compound & symmetry & method & result \\
\hline
orthorhombic CaMg4Rh & Pmma, No. 51 & r²SCAN & density of states within about 0.4 eV of the Fermi level 0.506 states/eV per atom \\
tetragonal SnAs & I4mm, No. 107 & r²SCAN & density of states within about 0.2 eV of the Fermi level 0.248 states/eV per atom; mean Fermi velocity 14.09 10⁵ m/s \\